Simulation summary

Compound; Method; Remark; Adsorption energy from the free atom (negative if bound) [eV]
Cu₁ on 1.5% biaxially strained (tensile) monolayer WSe2; rev-vdW-DF2; the same calculation in r2SCAN+rVV10 missed its lab check on metal adatoms; -1.046